rhombohedral HfNb3S6 [R-3, no. 148] | PBEsol (remark: without LO-TO splitting) | highest optical phonon frequency at Γ 425 cm⁻¹